First-principles data

- indium gallium zinc oxide (ZnInGaO4) (R3m), boron in an interstitial position (B(i)), ordered model, charge +3, no free-carrier scattering, averaged over directions: PBEsol (partly with r2SCAN force constants) + T-matrix and Boltzmann transport (remark: the same calculation in r2SCAN missed its lab check on dopants that give free carriers; the defect's scattering is probably a little low; the real, disordered material conducts heat much less well) defect concentration for a 10% reduction in lattice thermal conductivity at 300 K 8.1e+18 per cm³, defect concentration for a 50% reduction in lattice thermal conductivity at 300 K 1.5e+20 per cm³